{"compound": "IrAg2Zn8", "space_group": "Immm", "system": "(001) surface, 11.3 Å film", "method": "HISS", "remark": "doubtful: it includes the strain energy of another functional's geometry", "surface energy [J/m2]": 0.97}
{"compound": "TiIrCuAl(110)", "space_group": "F-43m", "system": "slab thickness = 8.5 Å", "method": "vdW-DF-cx", "remark": "doubtful: it includes the strain energy of another functional's geometry", "surface energy [J/m2]": 2.28}
{"compound": "Pd3Cu", "space_group": "Pm-3m", "system": "(311) surface, 11.5 Å film", "method": "HISS", "remark": "doubtful: it includes the strain energy of another functional's geometry", "surface energy [J/m2]": 1.54}
{"compound": "Si2C(100)", "space_group": "I-4m2", "system": "slab thickness = 4.9 Å", "method": "DFT (PBEsol)", "surface energy [J/m2]": 1.77}